When a surface Ga atom (bonded to 3 O, and to Cl of the adsorbate; 1.2 Å below the adsorbate-free surface's top heavy atom) beside intact adsorbed TaCl5 on bare a-InGaZnO4 (coverage 0.86 per nm²) is calculated with r²SCAN+rVV10 (remark: one small patch, and a learned potential made the glass; partly dissociated, with a bond stretched by over 18%; a bond of the surface opens), the shortest Ga–O bond length is 1.79 angstrom, the max. Ga-O bond distance is 1.87 angstrom and the interatomic distance of the Ga-Cl bond (substrate to adsorbate) is 2.21 angstrom.